DFT results

Task: estimate the rev-vdW-DF2 result for the CH₃CH(CH₂)OH adsorbate on Ni(111) (remark: this method missed its lab check).
Answer: formation energy relative to CH₄(g), H₂O(g) and H₂(g) 2.10 eV

Q: What does DFT-PBEsol give for Si-doped m-HfO₂ (P21/c), 6.25 cat% Si (relaxed lattice parameters and positions (zero stress), one Hf₃₀Si₂O₆₄ SQS, no configurational averaging) (remark: not checked against measurements)?
A: The ε∞ (mean) is 4.86.

Q: What does transition-state theory on optB88-vdW//r2SCAN+rVV10 give for MoO2Cl2 adsorbed on a full inhibitor layer of acetylacetone (enol) (bound by Hacac + OH* → C5H7O2* + H2O; 3.0 per nm²), less one molecule per cell, on hydroxylated m-ZrO₂(-111), bridging OH coverage 4.5 nm⁻² (lateral cell area: 1.33 nm²) (remark: not checked against measurements; the reference layer relaxed to a lower form; with estimated vibrations)?
A: The Arrhenius parameter Ea of molecular desorption at 400 °C is 1.30 eV, the log10 of the rate coefficient for molecular desorption in s⁻¹ at 250 °C is 6.1, the log10 of the rate coefficient for molecular desorption in s⁻¹ at 400 °C is 8.9 and the log10 of the rate coefficient for molecular desorption in s⁻¹ at 550 °C is 10.7.

Task: estimate the DFT-r2SCAN result for a Zn atom (bonded to 4 O; 2.42 Å from the defect) at interstitial H (charge +1; as a hydroxyl; nearest metals Zn at 2.4 Å, Zn at 2.5 Å, Zn at 2.7 Å, Ga at 3.1 Å and Ga at 3.1 Å) in amorphous In-Ga-Zn-O (In:Ga:Zn = 1:2:1) (remark: not checked against measurements; a learned potential made the glass; without the cell's charged background, about 0.2 eV higher per unit of positive charge; with the core hole its sign may differ).
Answer: initial-state contribution to the Zn 1s binding energy shift from the average over Zn atoms in the defect-free film 0.54 eV and initial-state contribution to the Zn 1s binding energy shift, referenced to the same atom with no defect present 0.10 eV

Task: estimate the DFT-HSE06 result for the complex formed by an oxygen interstitial and an oxygen interstitial in 4H-SiC (4H polytype, charge -1, spin 1/2, about C1 symmetry, nucleus: O with 3 Si at 1.75 to 1.91 Å, part of the defect, 2.1 Å from the atom with the most spin) (remark: this charge is never the stable one).
Answer: local p-channel spin population (PAW-sphere projection) 0.259 electrons

Task: estimate the B2GP-PLYP-D3(BJ)//ωB97X-D3(BJ) result for the gas-phase dissociative electron attachment e⁻ + AcOMe → OAc⁻ + CH3 (parent molecule: methyl acetate) (remark: not checked against measurements).
Answer: thermochemical threshold at 0 K 0.45 eV

Q: What does RPBE//rev-vdW-DF2 give for *CHCHCHCCCHO + *O → *CCHCHCCCHO + *OH on Rh(211) (remark: not checked against measurements)?
A: The ΔE_rxn (species adsorbed separately) is -0.53 eV.

Q: What does r2SCAN ΔSCF on r2SCAN+rVV10 geometries give for a surface O atom (bonded to H and In, and to Al of the adsorbate; 0.4 Å above the adsorbate-free surface's top heavy atom) beside the adsorbed product of the step O-H* + AlMe3 → O-AlMe2* + CH4 on a-InGaZnO₄ functionalized with OH at 6.9 groups/nm² (at a coverage of 0.86/nm²) (remark: its lab check passed, but had no case like this; one small patch, and a learned potential made the glass; the surface is metastable, as it has a lower form; the product may have lower forms)?
A: The EB(O 1s) (adsorbate-free surface E_vac = 0, calibrated to one experimental line) is 536.85 eV, the O 1s binding energy shift relative to the substrate peak is 2.30 eV, the ΔBE_initial(O 1s) vs. substrate peak is 0.58 eV and the screening component of the substrate-referenced oxygen 1s binding-energy shift is 1.72 eV.

Q: What does RPBE//r2SCAN+rVV10 give for the reaction O-H* + O-MoO2Cl* → (O)2MoO2* + HCl (later ligand exchange; following O-H* + MoO2Cl2 → O-MoO2Cl* + HCl; the grafted Mo is bonded to two O of the surface) on hydroxylated monoclinic-phase HfO₂ (-111), OH site density 2.3 per nm² terminal plus 2.3 per nm² bridging (1.31 nm² slab cell) (remark: not checked against measurements)?
A: The energy change of reaction, final state = separated products is 1.05 eV, the ΔE_rxn (separated products, best site found) is 0.91 eV and the surface reaction energy excluding product desorption is 2.41 eV.

Task: estimate the RPBE//rev-vdW-DF2 result for Ni(cyclo[CCHCHCHCH])* → Ni* + cyclo[CCHCHCHCH]* on Al/Ni-terminated NiAl(110) (remark: no saddle was found on the path).
Answer: maximum energy along the proposed reaction path, relative to the adsorbed reactant 1.07 eV

Task: estimate the CCSD(T)//ωB97X-D3(BJ) result for the gas-phase dissociative electron attachment e⁻ + AsH2(NEtMe) → AsH(NEtMe) + H⁻ (remark: not checked against measurements).
Answer: thermochemical threshold at 0 K 2.12 eV

Q: What does rev-vdW-DF2 give for gaseous Ni(C8H17N4)2 (C8H17N4 has SMILES CN(C)N=CC=N[N-]C(C)(C)C) (from the crystal with space group P-1, 2 formula units per primitive cell)?
A: The dipole moment magnitude is 4.08 D and the mean bond length ⟨d(Ni–N)⟩ is 1.937 Å.